Calculated properties

## *BH3 → *BH2 + *H over Ru(10-15)
r2SCAN+rVV10//rev-vdW-DF2 results
remark: the same calculation in rev-vdW-DF2 missed its lab check
Ea from the adsorbed reactant: 0.04 eV
transition-state energy relative to the gas-phase reactant: -3.16 eV

## C2H6_ad → 2 CH3_ad on Mo(110)
RPBE//rev-vdW-DF2 results
remark: only an estimate, as no saddle converged; the reactant is unbound in this method, so this means little
Ea from the adsorbed reactant: 1.75 eV

## *C2H6 → *C2H5 + *H over Ir(111)
rev-vdW-DF2 results
remark: this method missed its lab check
Ea from the adsorbed reactant: 0.52 eV
transition-state energy relative to the gas-phase reactant: 0.25 eV

## *CHC(O)CF2O → *CHC(CF2)O + *O over Cu(111)
r2SCAN+rVV10//rev-vdW-DF2 results
remark: the same calculation in rev-vdW-DF2 missed its lab check
Ea from the adsorbed reactant: 1.71 eV